{"compound": "ZrSi2N4", "space_group": "R3m", "system": "in the GeSi2N4 lattice", "method": "PBEsol", "calculated smallest valence-to-conduction band gap at the same k-point [eV]": 2.133}